Computed values

Compound  Space group  Case  Method  Remark  Result
monoclinic AlInGa6N8  #8  -  r²SCAN  -  hole mass (harmonic mean over directions) 0.567 m_e; energy of mixing from InGa3N4 and AlGa3N4 in the Cm structure 5.133 meV/atom
In2ScGaAl4N8  Cm  -  GGA-PBEsol  doubtful  hole mass (harmonic mean over directions) 0.703 m_e
triclinic Sn3Se2S4  #2  -  PBE+D3(BJ)  -  hole mass (harmonic mean over directions) 0.711 m_e
monoclinic YAl2Sc4N7  #12  -  GGA-PBE  -  hole mass (harmonic mean over directions) 0.393 m_e; energy of mixing from Y3Sc4N7 and Al3Sc4N7 in the C2/m structure 70.72 meV/atom
orthorhombic Li2CdGeO4  #20  -  revTPSS  doubtful  hole mass (harmonic mean over directions) 2.829 m_e
monoclinic YScAlN3  #10  -  GGA-PBEsol  -  hole mass (harmonic mean over directions) 0.423 m_e; shear modulus (Hill average) 123.7 GPa; Young's modulus (Hill average) 308.2 GPa; highest zone-centre vibration of the computed cell 680.1 cm⁻¹; Poisson's ratio (Hill average) 0.246; longitudinal speed of sound in a polycrystal 8.602 km/s
rhombohedral SbBiSeTe2  #160  two-dimensional structure, 3 monolayers  r2SCAN+D3(BJ)  -  hole mass (harmonic mean over directions) 1.008 m_e
tetragonal ordered InP0.6As0.4  #119  -  GGA-PBE  doubtful: the gap is so narrow that the bands may be inverted  hole mass (harmonic mean over directions) 0.053 m_e